Task: estimate the SCAN+rVV10 result for trigonal TlLiGeF6 in #149 (remark: doubtful: it includes the strain energy of another functional's geometry).
Answer: heat of formation -2.70 eV atom⁻¹

Q: What does DFT-r2SCAN give for hexagonal TlY2CsSe4 in #187?
A: The heat of formation is -1.83 eV atom⁻¹.

Task: estimate the MACE-MPA-0 (machine-learned potential) result for hexagonal Cd3N2 in #194.
Answer: heat of formation 0.51 eV atom⁻¹
In experiments on Cd3N2 (anti-Tl2O3 type, Ia-3), the formation enthalpy is 162 kJ/mol.

Task: estimate the DFT-r2SCAN result for tetragonal Al4CuRh5 in #123.
Answer: heat of formation -0.95 eV atom⁻¹

Q: What does DFT-PBEsol give for hexagonal In3RhIr2Mg3 in #189?
A: The heat of formation is -0.26 eV atom⁻¹.

Q: What does PET-OMat-S+D3(BJ) (machine-learned potential) give for tetragonal CaRbAs in #129?
A: The heat of formation is -0.85 eV atom⁻¹.

Task: estimate the DFT (LDA) result for orthorhombic Ti2NbCN2 in #38 (remark: doubtful: it includes the strain energy of another functional's geometry).
Answer: heat of formation -1.32 eV atom⁻¹

Q: What does RPA@r²SCAN give for cubic AuCs2Cl in #225?
A: The heat of formation is -1.30 eV atom⁻¹.

Task: estimate the DFT-PBEsol result for rhombohedral AlGa4SbAs4 in #160.
Answer: heat of formation -0.27 eV atom⁻¹

Q: What does PET-OMat-S (machine-learned potential) give for rhombohedral MgSn3Se2Te2 in #160?
A: The heat of formation is -0.51 eV atom⁻¹.

Task: estimate the MS0 result for trigonal AlIn2NP2 in #156.
Answer: heat of formation -0.30 eV atom⁻¹

Q: What does PET-MAD-S 1.6 (machine-learned potential) give for orthorhombic Sr3BaSiGe3 in #25?
A: The heat of formation is -0.69 eV atom⁻¹.

Q: What does DFT-PBEsol give for trigonal Ca2BaP2 in #164?
A: The heat of formation is -1.14 eV atom⁻¹.

Task: estimate the DFT-r2SCAN result for orthorhombic AlRu3NbTi in #38.
Answer: heat of formation -0.73 eV atom⁻¹

Q: What does MS-PBEl give for tetragonal Ir2LaSiAs in #107?
A: The heat of formation is -0.86 eV atom⁻¹.

Task: estimate the PET-MAD-S 1.6 (machine-learned potential) result for monoclinic W5MoNb4Al2 in #8.
Answer: heat of formation 0.01 eV atom⁻¹

Q: What does DFT-r2SCAN give for tetragonal RhBaSi3 in #107?
A: The heat of formation is -0.54 eV atom⁻¹.

Task: estimate the rVV10 result for Sc2CF2 in P-3m1.
Answer: heat of formation -2.57 eV atom⁻¹

Q: What does PET-MAD-S 1.6 (machine-learned potential) give for Ta2Al3Pb in Fmmm?
A: The heat of formation is 0.14 eV atom⁻¹.

Task: estimate the SevenNet-0 (machine-learned potential) result for cubic CdNi4Sc in #216.
Answer: heat of formation -0.37 eV atom⁻¹

Q: What does PET-OMat-S (machine-learned potential) give for NbWMo3 in Cmcm?
A: The heat of formation is -0.08 eV atom⁻¹.

Q: What does BEEF-vdW give for orthorhombic Sn2In2Mg4CaSr in #38?
A: The heat of formation is -0.32 eV atom⁻¹.

Q: What does LAK give for tetragonal InLuP2O8 in #119?
A: The heat of formation is -2.84 eV atom⁻¹.

Task: estimate the MACE-MPA-0 (machine-learned potential) result for tetragonal CoTaGe in #129.
Answer: heat of formation -0.35 eV atom⁻¹